Crystal  Space group  Case  Method  Remark  Surface energy per unit area [J/m2]
intermetallic CaMg$_{4}$Ag$_{2}$  P4$_{2}$/mnm  (001) surface plane, 6.8 Å thick  HSE06  doubtful: it includes the strain energy of another functional's geometry  0.81
Rb2Pt3S4  Fmmm  (110) surface, 11.0 Å film  PBEsol  -  0.92